DFT results

amorphous SiO₂ surface bearing 4.1 OH groups per nm², B2H6 adsorbed, in-plane cell area 1.45 nm² by r²SCAN+rVV10 (remark: one patch of a glass that a learned potential made; the slab has a lower form) -> minimum B(molecule)–H(surface) distance 2.43 Å, net Bader charge of the adsorbed molecule 0.02 e
dimerized Si(100)-(2×1) surface saturated with one H atom per dimer atom, B2H6 adsorbed, in-plane cell area 1.18 nm² by r²SCAN+rVV10 -> minimum B(molecule)–H(surface) distance 2.89 Å